{"compound": "Ga2TeSe", "space_group": "P63mc, no. 186", "method": "rev-vdW-DF2", "electron effective mass [m_e]": 0.09}